First-principles data

| Compound | Space group | Functional | Resistivity times mean free path along worst axis [×10⁻¹⁶ Ω m²] |
|---|---|---|---|
| Nb3Au2 | I4/mmm | r²SCAN | 17.0 |